Computed values

α-cristobalite SiO2(101) with an F coverage of 4.9 nm⁻², etch step (*O)2SiF2 + Cl(g) → (*O)SiClF2 + *O• (Cl• breaking the Si-O back bond, from the Si side; once the site has reacted with 1 HF), 1.63 nm^2 surface supercell
functional: HSE06-D3(BJ)//r²SCAN+rVV10
remark: this method missed its lab check on barriers; semilocal DFT tends to lower or remove radicals' barriers
reaction barrier with respect to the adsorbed reactant: 1.66 eV
reverse activation barrier, Ea,rev: 0.55 eV
overall energy barrier (largest energy rise from any state to any later state): 1.66 eV